Calculated properties

| compound | case | functional | remark | mean energy of reaction for building up this coverage from zero [eV] |
|---|---|---|---|---|
| initially clean Si(111)-(2×2) adatom–rest-atom surface after adsorption of 11.7 Cl atoms per nm² | reaction HCl(g) → Cl(surface) + 1/2 H2(g), periodic surface cell, 1.53 nm² in area | HSE06//r2SCAN+rVV10 | r2SCAN+rVV10 missed its lab check on metals; a rebuilt layer, which a real surface needn't reach | -1.20 |